DFT results

cubic NbIr3 (space group Pm-3m, No. 221), substitutional Cd on the Ir site, sublattice concentration 1/24 | DFT (PBEsol) | substitution energy E_sub: 2.1 eV
WMo3Se4Te4 (space group Cm), sheet, 1 layer | rVV10 | electron band mass: 0.60 mₑ
monoclinic InGa3Al2As6 (space group C2, No. 5), (100)-oriented surface, slab thickness = 18.2 Å | hybrid DFT (HSE06) | ionization potential (IP): 5.5 eV
monoclinic MnCoPt2Ni2 (space group P2/m, No. 10), (110)-oriented surface, slab thickness = 13.7 Å | hybrid DFT (HSE06) | computed E_gap: 0.0 eV
cubic Cr23C6 (space group Fm-3m, No. 225), substitutional Ca on the Cr site (12-fold site), sublattice concentration 1/23 | v2-sregTM | N(E) within ~0.4 eV of E_F: 0.821 states/eV per atom
trigonal AlNbCN (space group P3m1, No. 156), (11-20)-oriented surface, slab thickness = 8.1 Å | DFT (PBEsol) | N(E) within ~0.2 eV of E_F: 0.253 states/eV per atom
trigonal YHBrI (space group P-3m1, No. 164), two-dimensional (2D) nanosheet, 3 monolayers | HISS+SOC | electron band mass: 1.13 mₑ
tetragonal Ti3Ag (space group P4/nmm, No. 129), substitutional Cd on the Ag site, sublattice concentration 1/8 | DFT (PBEsol) | substitution energy E_sub: -0.2 eV
monoclinic Ta2MoCN2 (space group Pm, No. 6) | DFT (r2SCAN) | computed E_gap: 0.0 eV
orthorhombic Cs2LiPO4 (space group Cmc21, No. 36), neutral H interstitial defect, 32-atom host supercell | DFT (r2SCAN) (remark: doubtful: the cell's symmetry or starting geometry may have kept it from a lower structure) | maximum local spin moment: 0.065 Bohr magnetons
hexagonal YCoGa (space group P-62m, No. 189), (10-10)-oriented surface, slab thickness = 11.9 Å | DFT (r2SCAN) | electron work function: 3.0 eV
Zr8Bi (space group I4/mmm), neutral Zr vacancy (next to 1 Bi and 11 Zr), 27-atom cell | hybrid DFT (HSE06) | N(E) within ~0.4 eV of E_F: 0.890 states/eV per atom
monoclinic Pb4O2SBr2 (space group C2/m, No. 12) | SevenNet-0 (machine-learned potential) | cell volume per atom: 27 A^3/atom
tetragonal MgGa2Al2 (space group I4/mmm, No. 139), neutral Mg vacancy, 45-atom host supercell | HSE12s | N(E) within ~0.4 eV of E_F: 0.256 states/eV per atom
tetragonal Zr3GeO8 (space group I-42m, No. 121), substitutional Er on the Zr site (4-fold site), sublattice concentration 1/12 | DFT (r2SCAN) | computed largest E_g near the Fermi energy: 2.865 eV | computed gap between the highest occupied and lowest unoccupied levels: 0.206 eV
CrIr5 (space group P-62m), (10-10) surface, 16.2 Å film | optB86b-vdW | N(E) within ~0.2 eV of E_F: 1.126 states/eV per atom